Relaxed structures from a DFT study of these cases:
- MoO2Cl2 adsorbed on a full inhibitor layer of butanal (bound by butanal → C4H7O* + ½ H2; 5.4 per nm²) on bare Pt(111)
- MoO2Cl2 adsorbed on a full inhibitor layer of butanal (bound by butanal → C4H7O* + ½ H2; 5.4 per nm²), less one molecule per cell, on bare Pt(111)
- the reaction [C4H7O]* + MoO2Cl2 → Cl* + [C4H7O]MoO2Cl* at a full inhibitor layer of butanal (bound by butanal → C4H7O* + ½ H2; 5.4 per nm²), less one molecule per cell, on bare Pt(111)

They can include metastable forms and reference structures, such as a clean host or a free molecule. Learned potentials proposed many of the starting structures, and made any amorphous part.

A slab (C36Cl2H63MoO11Pt100), relaxed in r2SCAN+rVV10 with the first 50 atoms held:
213
Lattice="13.878 0 0 -6.939 12.0187 0 0 0 30" pbc="T T F"
Pt 0 1.602 6
Pt 2.776 1.602 6
Pt 5.551 1.602 6
Pt 8.327 1.602 6
Pt 11.102 1.602 6
Pt -1.388 4.006 6
Pt 1.388 4.006 6
Pt 4.163 4.006 6
Pt 6.939 4.006 6
Pt 9.715 4.006 6
Pt -2.776 6.41 6
Pt 0 6.41 6
Pt 2.776 6.41 6
Pt 5.551 6.41 6
Pt 8.327 6.41 6
Pt -4.163 8.814 6
Pt -1.388 8.814 6
Pt 1.388 8.814 6
Pt 4.163 8.814 6
Pt 6.939 8.814 6
Pt -5.551 11.217 6
Pt -2.776 11.217 6
Pt 0 11.217 6
Pt 2.776 11.217 6
Pt 5.551 11.217 6
Pt 1.388 0.801 8.266
Pt 4.163 0.801 8.266
Pt 6.939 0.801 8.266
Pt 9.715 0.801 8.266
Pt 12.49 0.801 8.266
Pt 0 3.205 8.266
Pt 2.776 3.205 8.266
Pt 5.551 3.205 8.266
Pt 8.327 3.205 8.266
Pt 11.102 3.205 8.266
Pt -1.388 5.609 8.266
Pt 1.388 5.609 8.266
Pt 4.163 5.609 8.266
Pt 6.939 5.609 8.266
Pt 9.715 5.609 8.266
Pt -2.776 8.012 8.266
Pt 0 8.012 8.266
Pt 2.776 8.012 8.266
Pt 5.551 8.012 8.266
Pt 8.327 8.012 8.266
Pt -4.163 10.416 8.266
Pt -1.388 10.416 8.266
Pt 1.388 10.416 8.266
Pt 4.163 10.416 8.266
Pt 6.939 10.416 8.266
Pt 2.791 0.014 10.501
Pt 5.574 0.006 10.537
Pt 8.379 0.009 10.484
Pt 11.152 0.01 10.549
Pt -1.37 2.372 10.501
Pt 1.441 2.436 10.5
Pt 4.24 2.408 10.534
Pt 6.975 2.399 10.507
Pt -2.743 4.773 10.485
Pt 0.062 4.804 10.513
Pt 2.804 4.829 10.534
Pt 5.578 4.847 10.51
Pt 8.386 4.789 10.507
Pt -4.122 7.227 10.509
Pt -1.35 7.195 10.515
Pt 1.459 7.242 10.537
Pt 6.949 7.204 10.505
Pt -2.735 9.625 10.515
Pt 0.052 9.579 10.543
Pt 5.567 9.604 10.515
Pt 9.741 2.393 10.631
Pt 4.225 7.244 10.632
Pt -5.489 9.625 10.56
Pt 2.819 9.588 10.594
Pt -6.904 11.979 10.562
Pt 0.117 1.632 12.739
Pt -1.245 3.992 12.726
Pt 7 4.056 12.736
Pt 8.356 6.436 12.716
Pt 7.067 8.815 12.741
Pt 0.108 11.227 12.727
Pt 2.875 1.671 12.755
Pt 4.229 4.036 12.768
Pt -2.592 6.364 12.754
Pt 0.14 6.421 12.764
Pt 2.859 6.437 12.821
Pt -1.277 8.847 12.802
Pt 2.839 11.242 12.755
Pt 5.707 11.242 12.829
Pt -2.65 11.286 12.788
Pt 8.467 1.674 12.854
Pt -4.048 8.764 12.888
Pt -5.409 11.257 12.946
Pt 11.22 1.637 13.006
Pt 5.654 1.662 12.956
Pt 1.49 4.015 13.018
Pt 9.784 4.095 12.96
Pt 5.607 6.41 13.053
Pt 1.472 8.834 13.098
Pt 4.279 8.871 13.07
C -3.395 8.637 14.726
C 6.393 1.546 14.752
C 10.047 4.822 14.753
C 4.765 9.557 14.828
C -4.751 11.533 14.763
O 7.631 1.533 14.88
C 11.457 1.864 14.946
O -3.033 5.757 14.899
O -2.182 8.705 14.923
O 5.411 10.624 14.878
C 1.429 3.804 15.002
C 5.846 6.155 14.998
O -3.544 11.376 14.971
C 1.237 8.774 15.065
H -0.143 10.407 15.058
H 4.597 4.438 15.175
H -0.325 5.001 15.173
O 12.184 2.734 15.37
H 3.595 12.011 15.421
O 2.065 2.939 15.547
H 0.706 0.777 15.551
O 6.801 6.622 15.573
C 0.595 4.822 15.739
C 4.785 5.361 15.744
H 1.164 5.757 15.662
H 3.843 5.92 15.652
H 9.03 7.471 15.671
O 1.623 7.823 15.697
H -5.173 9.16 15.739
H 4.934 0.523 15.842
H 9.004 3.276 15.779
C 0.572 9.958 15.757
C 10.676 0.97 15.886
H 9.671 1.404 15.949
C 9.262 4.325 15.93
H 8.308 4.87 15.861
C -4.361 8.435 15.856
H 1.361 10.713 15.894
C -5.674 11.914 15.887
C 5.543 1.424 15.98
H 4.811 2.242 15.969
H 4.1 7.904 16.008
H 7.451 11.122 15.976
C 4.385 8.944 16.146
H 3.457 9.459 16.432
H -0.647 8.645 16.926
H 2.724 0.953 17.034
H 6.335 8.577 16.956
C -0.106 9.58 17.077
C 1.993 0.158 17.199
H 12.304 0.41 17.154
H 7.078 0.558 17.204
H -0.402 3.638 17.226
H 5.915 4.3 17.227
C 0.279 4.493 17.193
C 5.144 5.076 17.197
C -3.734 8.49 17.242
C 5.432 9.122 17.244
C 11.324 0.882 17.261
C 6.339 1.361 17.28
H 10.915 4.108 17.292
C 9.93 4.582 17.278
H -1.237 6.033 17.299
H -2.976 7.705 17.32
H 5.702 10.178 17.318
H -0.868 10.34 17.281
H 6.911 2.284 17.405
H 10.103 5.655 17.39
H -3.199 9.437 17.361
H -4.382 11.285 17.485
H 11.507 1.889 17.639
H 3.448 3.768 17.57
H 5.601 5.966 17.636
H 1.19 4.2 17.718
C -0.355 5.707 17.859
H 0.346 6.545 17.884
H 3.328 11.114 17.88
H 0.495 1.466 18.049
C 3.926 4.651 18.003
H 3.176 5.449 18.016
H 1.632 8.749 18.074
C 10.467 0.105 18.243
H 8.519 7.406 18.188
C 1.04 0.555 18.313
C -4.791 8.331 18.325
H 8.372 9.158 18.299
C 0.83 9.463 18.27
H 4.901 0.181 18.396
H 9.501 0.595 18.395
H 8.948 2.982 18.363
C 9.08 4.066 18.428
H 8.087 4.526 18.423
C 5.439 1.128 18.485
H 4.572 7.593 18.532
H 1.281 10.426 18.516
H -6.635 11.792 18.517
H 4.694 1.92 18.585
C 4.919 8.627 18.59
H -0.669 5.487 18.881
H 4.082 9.233 18.941
H 4.191 4.425 19.038
H 10.958 0.018 19.215
H 1.583 0.744 19.241
H 0.288 9.116 19.153
H -4.343 8.309 19.32
H 5.704 8.674 19.348
H 6.021 1.097 19.409
H 9.551 4.28 19.388
O 12.001 3.229 19.683
Cl 1.181 3.472 20.739
O 12.985 0.961 20.851
Mo -0.913 2.642 20.935
Cl -1.785 3.292 22.914

A slab (C36Cl2H63MoO11Pt100), relaxed in r2SCAN+rVV10 with the first 50 atoms held:
213
Lattice="13.878 0 0 -6.939 12.0187 0 0 0 30" pbc="T T F"
Pt 0 1.602 6
Pt 2.776 1.602 6
Pt 5.551 1.602 6
Pt 8.327 1.602 6
Pt 11.102 1.602 6
Pt -1.388 4.006 6
Pt 1.388 4.006 6
Pt 4.163 4.006 6
Pt 6.939 4.006 6
Pt 9.715 4.006 6
Pt -2.776 6.41 6
Pt 0 6.41 6
Pt 2.776 6.41 6
Pt 5.551 6.41 6
Pt 8.327 6.41 6
Pt -4.163 8.814 6
Pt -1.388 8.814 6
Pt 1.388 8.814 6
Pt 4.163 8.814 6
Pt 6.939 8.814 6
Pt -5.551 11.217 6
Pt -2.776 11.217 6
Pt 0 11.217 6
Pt 2.776 11.217 6
Pt 5.551 11.217 6
Pt 1.388 0.801 8.266
Pt 4.163 0.801 8.266
Pt 6.939 0.801 8.266
Pt 9.715 0.801 8.266
Pt 12.49 0.801 8.266
Pt 0 3.205 8.266
Pt 2.776 3.205 8.266
Pt 5.551 3.205 8.266
Pt 8.327 3.205 8.266
Pt 11.102 3.205 8.266
Pt -1.388 5.609 8.266
Pt 1.388 5.609 8.266
Pt 4.163 5.609 8.266
Pt 6.939 5.609 8.266
Pt 9.715 5.609 8.266
Pt -2.776 8.012 8.266
Pt 0 8.012 8.266
Pt 2.776 8.012 8.266
Pt 5.551 8.012 8.266
Pt 8.327 8.012 8.266
Pt -4.163 10.416 8.266
Pt -1.388 10.416 8.266
Pt 1.388 10.416 8.266
Pt 4.163 10.416 8.266
Pt 6.939 10.416 8.266
Pt 2.793 0.012 10.5
Pt 5.577 0.005 10.537
Pt 8.381 0.007 10.483
Pt 11.153 0.008 10.548
Pt -1.368 2.37 10.499
Pt 1.443 2.435 10.499
Pt 4.242 2.407 10.532
Pt 6.978 2.398 10.506
Pt -2.741 4.771 10.485
Pt 0.065 4.803 10.511
Pt 2.807 4.828 10.533
Pt 5.582 4.845 10.51
Pt 8.388 4.788 10.507
Pt -4.119 7.226 10.509
Pt -1.347 7.194 10.515
Pt 1.462 7.241 10.536
Pt 6.953 7.203 10.505
Pt -2.732 9.624 10.515
Pt 0.054 9.577 10.543
Pt 5.57 9.602 10.514
Pt 9.743 2.392 10.631
Pt 4.228 7.242 10.632
Pt -5.486 9.625 10.559
Pt 2.821 9.587 10.594
Pt -6.902 11.978 10.56
Pt 0.122 1.63 12.737
Pt -1.239 3.99 12.724
Pt 7.006 4.054 12.736
Pt 8.362 6.433 12.716
Pt 7.074 8.813 12.739
Pt 0.115 11.225 12.728
Pt 2.881 1.668 12.754
Pt 4.235 4.034 12.767
Pt -2.585 6.361 12.753
Pt 0.146 6.418 12.763
Pt 2.865 6.434 12.821
Pt -1.271 8.846 12.802
Pt 2.844 11.238 12.754
Pt 5.714 11.239 12.827
Pt -2.644 11.284 12.786
Pt 8.472 1.672 12.854
Pt -4.042 8.763 12.887
Pt -5.404 11.255 12.945
Pt 11.224 1.634 13.002
Pt 5.659 1.66 12.954
Pt 1.496 4.013 13.014
Pt 9.79 4.093 12.963
Pt 5.613 6.407 13.053
Pt 1.479 8.83 13.096
Pt 4.286 8.868 13.069
C -3.387 8.637 14.723
C 6.395 1.547 14.751
C 10.059 4.818 14.756
C 4.776 9.552 14.825
C -4.749 11.536 14.763
O 7.634 1.534 14.879
C 11.464 1.846 14.943
O -3.027 5.758 14.898
O -2.173 8.706 14.918
O 5.422 10.62 14.874
C 1.441 3.8 14.997
C 5.859 6.153 14.998
O -3.543 11.379 14.975
C 1.254 8.76 15.063
H -0.132 10.389 15.071
H 4.607 4.438 15.175
H -0.32 4.985 15.175
O 12.201 2.704 15.374
H 3.628 11.985 15.422
H 0.704 0.78 15.549
O 2.084 2.939 15.541
O 6.815 6.621 15.57
C 0.603 4.811 15.738
C 4.8 5.36 15.746
H 1.166 5.749 15.661
H 3.858 5.92 15.662
H 9.039 7.475 15.674
O 1.647 7.809 15.69
H -5.16 9.164 15.741
H 4.922 0.54 15.836
H 9.04 3.261 15.791
C 0.587 9.938 15.764
C 10.67 0.954 15.874
H 9.654 1.362 15.896
C 9.288 4.312 15.939
H 8.327 4.846 15.878
C -4.349 8.437 15.856
H 1.374 10.694 15.903
C -5.675 11.917 15.886
C 5.546 1.43 15.979
H 4.827 2.259 15.974
H 4.126 7.9 16.016
H 7.45 11.124 15.971
C 4.402 8.943 16.147
H 3.471 9.452 16.433
H -0.633 8.619 16.924
H 6.361 8.601 16.948
H 2.701 0.971 17.047
C -0.086 9.549 17.084
C 1.989 0.158 17.199
H 7.069 0.532 17.192
H 12.275 0.468 17.204
H -0.385 3.62 17.226
H 5.937 4.291 17.219
C 0.294 4.476 17.192
C 5.167 5.069 17.196
C -3.718 8.494 17.24
C 5.453 9.136 17.24
C 11.276 0.906 17.27
C 6.342 1.345 17.277
H 10.964 4.129 17.275
C 9.966 4.576 17.28
H -1.218 6.019 17.311
H -2.964 7.705 17.318
H 5.709 10.196 17.308
H -0.842 10.311 17.3
H 6.928 2.259 17.41
H 10.111 5.652 17.399
H -3.177 9.438 17.354
H -4.366 11.293 17.47
H 11.413 1.923 17.64
H 3.47 3.764 17.575
H 5.628 5.956 17.635
H 1.209 4.182 17.71
C -0.336 5.687 17.867
H 0.367 6.523 17.897
H 3.343 11.103 17.892
C 3.953 4.643 18.008
H 3.205 5.443 18.03
H 0.469 1.42 18.089
H 1.65 8.693 18.064
C 10.414 0.112 18.234
H 8.534 7.42 18.197
C 1.031 0.512 18.325
H 9.418 0.555 18.329
C -4.771 8.343 18.328
H 8.396 9.175 18.301
C 0.855 9.411 18.272
H 4.887 0.176 18.38
H 9.033 2.942 18.358
C 9.148 4.027 18.438
C 5.44 1.113 18.481
H 8.148 4.47 18.461
H 4.623 7.599 18.537
H 1.315 10.368 18.525
H -6.627 11.727 18.509
H 4.708 1.916 18.59
C 4.955 8.638 18.59
H -0.65 5.462 18.888
H 4.111 9.233 18.945
H 4.225 4.412 19.04
H 10.86 0.076 19.231
H 0.314 9.06 19.153
H 1.577 0.683 19.255
H -4.319 8.323 19.321
H 5.744 8.697 19.343
H 6.022 1.062 19.403
H 9.635 4.234 19.392
O -1.676 3.053 19.655
Cl 1.373 3.479 20.69
Mo -0.74 2.744 21.022
Cl 13.111 0.529 21.475
O -1.417 3.58 22.311

A slab (C36Cl2H63MoO11Pt100), relaxed in r2SCAN+rVV10 with the first 50 atoms held:
213
Lattice="13.878 0 0 -6.939 12.0187 0 0 0 30" pbc="T T F"
Pt 0 1.602 6
Pt 2.776 1.602 6
Pt 5.551 1.602 6
Pt 8.327 1.602 6
Pt 11.102 1.602 6
Pt -1.388 4.006 6
Pt 1.388 4.006 6
Pt 4.163 4.006 6
Pt 6.939 4.006 6
Pt 9.715 4.006 6
Pt -2.776 6.41 6
Pt 0 6.41 6
Pt 2.776 6.41 6
Pt 5.551 6.41 6
Pt 8.327 6.41 6
Pt -4.163 8.814 6
Pt -1.388 8.814 6
Pt 1.388 8.814 6
Pt 4.163 8.814 6
Pt 6.939 8.814 6
Pt -5.551 11.217 6
Pt -2.776 11.217 6
Pt 0 11.217 6
Pt 2.776 11.217 6
Pt 5.551 11.217 6
Pt 1.388 0.801 8.266
Pt 4.163 0.801 8.266
Pt 6.939 0.801 8.266
Pt 9.715 0.801 8.266
Pt 12.49 0.801 8.266
Pt 0 3.205 8.266
Pt 2.776 3.205 8.266
Pt 5.551 3.205 8.266
Pt 8.327 3.205 8.266
Pt 11.102 3.205 8.266
Pt -1.388 5.609 8.266
Pt 1.388 5.609 8.266
Pt 4.163 5.609 8.266
Pt 6.939 5.609 8.266
Pt 9.715 5.609 8.266
Pt -2.776 8.012 8.266
Pt 0 8.012 8.266
Pt 2.776 8.012 8.266
Pt 5.551 8.012 8.266
Pt 8.327 8.012 8.266
Pt -4.163 10.416 8.266
Pt -1.388 10.416 8.266
Pt 1.388 10.416 8.266
Pt 4.163 10.416 8.266
Pt 6.939 10.416 8.266
Pt 2.791 0.017 10.491
Pt 5.559 0.04 10.51
Pt 8.386 0.019 10.455
Pt -1.353 2.389 10.504
Pt 1.404 2.422 10.544
Pt 4.233 2.443 10.536
Pt 6.983 2.42 10.503
Pt -2.737 4.778 10.489
Pt 2.815 4.839 10.518
Pt 8.4 4.787 10.51
Pt -4.123 7.243 10.49
Pt -1.32 7.201 10.496
Pt 6.977 7.19 10.505
Pt -2.734 9.638 10.505
Pt 0.058 9.591 10.517
Pt 5.588 9.579 10.506
Pt 4.237 12.015 10.515
Pt 9.764 2.39 10.617
Pt 0.077 4.808 10.576
Pt 5.568 4.837 10.578
Pt 1.433 7.222 10.609
Pt 4.232 7.231 10.622
Pt -5.482 9.623 10.588
Pt 2.815 9.56 10.573
Pt -6.875 11.982 10.564
Pt 2.894 1.66 12.72
Pt -2.655 6.388 12.693
Pt 8.469 6.403 12.746
Pt -1.275 8.905 12.748
Pt 2.84 11.249 12.7
Pt 0.093 11.304 12.662
Pt 0.122 1.66 12.814
Pt 8.486 1.678 12.836
Pt -1.277 4.051 12.773
Pt 7.083 4.09 12.775
Pt 2.903 6.502 12.837
Pt 7.16 8.801 12.785
Pt 5.772 11.167 12.767
Pt -2.64 11.346 12.784
Pt 11.222 1.571 12.914
Pt 5.688 1.713 12.929
Pt 4.315 4.142 12.852
Pt 0.125 6.459 12.898
Pt -3.991 8.751 12.937
Pt 1.526 4.054 12.97
Pt 9.835 4.051 13.008
Pt 5.703 6.495 13.025
Pt 4.261 8.902 13.032
Pt -5.349 11.241 12.99
Pt 1.471 8.909 13.083
C 11.902 1.393 14.722
C 6.419 1.649 14.728
C 2.289 3.772 14.743
C -3.216 8.549 14.726
C 4.683 9.621 14.797
O 5.408 10.634 14.832
H -0.297 10.674 14.798
C -4.677 11.325 14.822
O -0.747 1.473 14.866
O 7.655 1.571 14.876
O 3.516 3.938 14.878
C 10.34 4.14 14.903
C 6.149 6.789 14.911
O -2.014 8.798 14.867
C 1.112 9.12 14.963
O -3.453 11.361 14.991
O 11.52 4.045 15.182
O 6.777 7.785 15.231
Cl -0.482 6.22 15.323
H 1.28 11.169 15.337
C 0.513 10.396 15.496
H 0.874 2.48 15.585
H 5.946 4.797 15.607
H 9.428 7.129 15.632
H 10.663 0.102 15.799
H 4.802 2.46 15.79
H 8.656 5.097 15.777
O 1.41 8.218 15.787
H 0.673 0.136 15.924
H 4.963 0.737 15.908
C 11.059 1.115 15.938
C 5.542 1.67 15.938
H 10.18 1.764 15.924
C 1.499 3.305 15.926
H 8.646 3.365 15.889
H 4.575 5.81 15.916
C 5.67 5.801 15.95
C -4.019 8.097 15.913
H 7.613 10.432 15.87
C 9.3 4.239 16.003
H -4.893 8.748 16.005
C -5.598 11.29 16.011
H 3.967 8.051 16.065
C 4.182 9.12 16.121
H 0.777 4.085 16.183
H 3.209 9.607 16.248
H 2.968 2.028 16.78
C 0.006 10.42 16.933
H -0.812 11.143 16.974
C 2.369 2.884 17.103
H -2.454 7.225 17.085
H 6.072 9.082 17.114
H 12.718 0.555 17.154
H 7.173 1.179 17.243
C 11.864 1.232 17.228
C 6.304 1.837 17.246
O 2.397 5.999 17.179
Mo 0.936 6.85 17.203
C -3.209 8.006 17.202
H -0.446 9.46 17.189
H 12.289 2.239 17.288
H 6.705 2.853 17.285
H 3.072 3.682 17.347
C 6.192 6.115 17.346
H -2.657 8.939 17.349
C 5.077 9.488 17.3
H -4.117 10.468 17.335
H 5.197 10.572 17.331
H 10.754 3.564 17.412
C 9.953 4.302 17.384
H 7.272 5.957 17.359
C -4.878 11.25 17.357
H 2.606 0.165 17.503
H 10.462 5.26 17.494
H 6.056 7.176 17.543
H 1.535 11.753 17.678
C 1.081 10.794 17.938
H 1.869 10.044 17.959
H 0.758 1.803 18.068
C 1.547 2.512 18.327
H 5.651 4.236 18.301
H 9.163 6.849 18.256
C 5.508 5.307 18.437
Cl -0.52 5.44 18.355
H 4.433 5.499 18.443
C -4.082 7.723 18.415
H 7.552 10.045 18.436
H 5.064 0.535 18.457
C 11.057 0.913 18.474
C 5.449 1.558 18.473
H 4.593 2.231 18.531
H 8.544 3.073 18.488
O 1.012 7.951 18.489
C -5.826 11.011 18.524
H 3.762 11.899 18.466
H 10.182 1.561 18.563
C 9.017 4.055 18.558
H 8.22 4.793 18.632
H 4.28 7.919 18.583
H -4.739 8.564 18.636
C 4.524 8.983 18.626
H -6.603 11.775 18.582
H 1.071 3.39 18.759
H 3.611 9.507 18.911
H 0.681 10.865 18.951
H 2.171 2.05 19.096
H -3.469 7.531 19.298
H 11.661 1.049 19.374
H 6.031 1.68 19.389
H 5.903 5.57 19.421
H 5.251 9.129 19.429
H 9.579 4.085 19.494
H -5.284 11.022 19.472

A slab (C36H63O9Pt100), relaxed in r2SCAN+rVV10 with the first 50 atoms held:
208
Lattice="13.878 0 0 -6.939 12.0187 0 0 0 27.5" pbc="T T F"
Pt 0 1.602 6
Pt 2.776 1.602 6
Pt 5.551 1.602 6
Pt 8.327 1.602 6
Pt 11.102 1.602 6
Pt -1.388 4.006 6
Pt 1.388 4.006 6
Pt 4.163 4.006 6
Pt 6.939 4.006 6
Pt 9.715 4.006 6
Pt -2.776 6.41 6
Pt 0 6.41 6
Pt 2.776 6.41 6
Pt 5.551 6.41 6
Pt 8.327 6.41 6
Pt -4.163 8.814 6
Pt -1.388 8.814 6
Pt 1.388 8.814 6
Pt 4.163 8.814 6
Pt 6.939 8.814 6
Pt -5.551 11.217 6
Pt -2.776 11.217 6
Pt 0 11.217 6
Pt 2.776 11.217 6
Pt 5.551 11.217 6
Pt 1.388 0.801 8.266
Pt 4.163 0.801 8.266
Pt 6.939 0.801 8.266
Pt 9.715 0.801 8.266
Pt 12.49 0.801 8.266
Pt 0 3.205 8.266
Pt 2.776 3.205 8.266
Pt 5.551 3.205 8.266
Pt 8.327 3.205 8.266
Pt 11.102 3.205 8.266
Pt -1.388 5.609 8.266
Pt 1.388 5.609 8.266
Pt 4.163 5.609 8.266
Pt 6.939 5.609 8.266
Pt 9.715 5.609 8.266
Pt -2.776 8.012 8.266
Pt 0 8.012 8.266
Pt 2.776 8.012 8.266
Pt 5.551 8.012 8.266
Pt 8.327 8.012 8.266
Pt -4.163 10.416 8.266
Pt -1.388 10.416 8.266
Pt 1.388 10.416 8.266
Pt 4.163 10.416 8.266
Pt 6.939 10.416 8.266
Pt 2.797 0.004 10.508
Pt 5.568 -0.001 10.537
Pt 8.371 0.008 10.479
Pt 11.159 0.01 10.526
Pt -1.363 2.381 10.509
Pt 1.431 2.426 10.509
Pt 4.228 2.41 10.521
Pt 6.973 2.401 10.505
Pt 0.053 4.797 10.516
Pt 2.804 4.826 10.53
Pt 5.589 4.842 10.518
Pt 8.391 4.779 10.523
Pt 11.118 4.766 10.494
Pt -4.138 7.226 10.491
Pt -1.336 7.205 10.479
Pt 1.459 7.233 10.54
Pt 6.959 7.191 10.527
Pt -2.732 9.618 10.52
Pt 0.061 9.58 10.546
Pt 5.577 9.594 10.511
Pt 9.742 2.386 10.632
Pt 4.234 7.238 10.635
Pt -5.489 9.62 10.566
Pt 2.828 9.578 10.578
Pt -6.887 11.981 10.568
Pt 2.873 1.665 12.75
Pt -1.294 4.038 12.745
Pt -2.663 6.372 12.692
Pt 7.075 8.794 12.748
Pt 0.104 11.213 12.732
Pt 2.835 11.228 12.715
Pt 0.108 1.649 12.77
Pt 4.234 4.03 12.763
Pt 7.023 4.045 12.757
Pt 0.093 6.423 12.758
Pt 2.852 6.433 12.809
Pt 8.397 6.397 12.752
Pt -1.271 8.829 12.808
Pt 5.722 11.223 12.794
Pt -2.642 11.265 12.807
Pt 5.653 1.645 12.906
Pt 8.458 1.652 12.856
Pt -4.038 8.742 12.889
Pt 11.227 1.603 12.969
Pt 1.478 4.027 13.002
Pt 9.805 4.049 13.045
Pt -5.388 11.236 12.966
Pt 5.622 6.385 13.074
Pt 1.47 8.825 13.082
Pt 4.293 8.858 13.086
C 6.292 1.602 14.735
C -3.413 8.514 14.728
C 4.771 9.606 14.827
O 5.347 10.714 14.846
C -4.707 11.434 14.787
O 7.512 1.532 14.946
C 11.709 1.535 14.874
C 1.433 3.789 14.978
C 10.169 4.303 14.974
C 5.732 6.184 15.036
O -2.212 8.572 14.978
O -3.491 11.321 14.975
H -0.259 5.095 15.123
C 1.367 8.849 15.053
H 1.496 11.003 15.07
O 12.853 1.73 15.226
O 11.311 4.368 15.367
H 4.348 4.62 15.406
H 3.644 6.203 15.401
O 2.095 2.935 15.511
H 8.288 5.116 15.513
H 8.535 8.817 15.545
H 10.315 0.179 15.64
H 0.579 0.441 15.58
H 9.738 1.804 15.612
H 4.433 2.194 15.573
O 6.722 6.528 15.641
C 0.576 4.764 15.746
H 9.153 7.221 15.706
O 1.413 7.826 15.692
H -0.856 10.449 15.72
C 4.516 5.644 15.77
C -4.43 8.273 15.807
C 1.285 10.191 15.768
C 10.617 1.21 15.861
C 5.327 1.646 15.882
H 8.481 3.442 15.913
C 9.004 4.405 15.932
H 1.207 5.652 15.865
C -5.636 11.72 15.928
H 4.99 0.611 16.024
H -6.23 10.811 16.089
H 5.422 8.24 16.225
H 3.677 8.344 16.167
C 4.587 8.945 16.163
H 2.076 10.162 16.527
C -0.057 10.432 16.468
H -0.639 3.444 16.902
H 0.005 11.441 16.888
H 2.597 1.048 16.955
H 6.276 3.234 16.952
C 0.069 4.252 17.089
C 1.988 0.179 17.204
C 5.938 2.213 17.156
H -0.578 8.443 17.157
C -3.942 8.598 17.211
H -3.459 9.578 17.195
H 3.921 10.697 17.223
C 11.027 1.381 17.317
C 9.436 4.798 17.343
C 4.628 5.7 17.29
H -1.39 5.836 17.261
H 9.93 5.773 17.299
C 4.661 9.905 17.348
H 5.633 10.405 17.343
H 6.835 1.644 17.417
H 11.844 0.694 17.549
H 11.431 2.387 17.455
H -3.166 7.887 17.506
H 5.295 4.911 17.639
H 5.102 6.637 17.587
C -0.377 9.432 17.567
H -4.274 11.43 17.586
H 0.893 3.824 17.665
H 10.199 4.103 17.701
H 2.782 4.637 17.666
H 2.608 6.39 17.662
H 0.284 1.326 17.877
C -0.599 5.38 17.862
H 7.478 5.502 17.943
H 8.034 9.338 17.94
H 9.045 1.87 18.036
C 3.268 5.57 17.957
H 9.424 0.154 18.134
H 4.033 2.736 18.051
H 0.12 6.163 18.116
H -1.258 9.748 18.129
C 9.846 1.157 18.25
H 8.28 7.616 18.215
C 8.783 8.586 18.205
C 0.963 0.562 18.262
C 4.95 2.202 18.312
C 8.269 4.851 18.318
H 0.457 9.342 18.27
H 7.838 3.86 18.476
H 4.671 1.179 18.575
H -6.578 11.72 18.568
H 3.483 8.666 18.686
C 4.438 9.198 18.676
H -1.048 5.016 18.79
H 5.227 8.47 18.877
H 3.357 5.579 19.045
H 1.45 0.96 19.155
H 5.374 2.675 19.2
H -4.752 8.801 19.219
H 10.133 1.281 19.296
H 8.59 5.229 19.291
H 4.432 9.915 19.5
